First-principles data

HSE06 run on monoclinic HfO2 (space group P21/c), vacancy of Hf next to a vacancy of O, on the O site with 3 Hf neighbours at a mean 2.08 Å, net spin 1 μB at charge +1 and 0 μB at charge 0 (remark: such energies were too low in their lab check) finished: vertical emission energy if radiative (electron capture at charge +1) = 2.64 eV